DFT results

Ag₂TaVO₆ (silver tantalum vanadium oxide) (R3) | r2SCAN | magnetization M 0.00 Bohr magnetons per atom
romarchite (SnO) | vdW-DF-cx | magnetization M 0.00 Bohr magnetons per atom
Li₂ZrCl₆ (lithium zirconium chloride) (P3̄1m) | HSE06 | calculated minimum direct band gap 4.71 eV
BaRh2P2 (I4/mmm) | PBEsol | resistivity ρ at 300 K 32.0 μΩ cm